Compound & System & Theory & Remark & Result \\
\hline
α-cristobalite SiO2(101) with 4.9 single silanols per nm² & reaction O-Si(SiCl3)Cl2* + H2O + NH3 → O-Si(SiCl3)Cl(OH)* + NH3·HCl (co-reactant's ligand exchange; following O-H* + Si2Cl6 → O-Si(SiCl3)Cl2* + HCl; the grafted Si is bonded to one O of the surface; SiCl3 = trichlorosilyl), 1.63 nm² cell & r2SCAN+rVV10 & charges from the smooth valence density & Bader charge of the reacting Si atom at the transition state 2.64 e; Bader charge of the reacting Cl atom at the transition state -0.74 e; Bader charge of the reacting O atom at the transition state -1.35 e; Bader charge of the reacting H atom at the transition state 0.67 e; Bader charge of the reacting N atom at the transition state -1.28 e \\
pristine Pt(111) surface & reaction F* + SiMe3* → SiMe3F (ligand's removal by a reducing agent's fragment; following SiMe3F → SiMe3* + F*; the grafted Si is bonded to one Pt of the surface), surface cell area 1.07 nm² & r2SCAN+rVV10 & its electronic state is in doubt & Bader charge of the reacting Si atom at the transition state 2.79 e; Bader charge of the reacting F atom at the transition state -0.72 e \\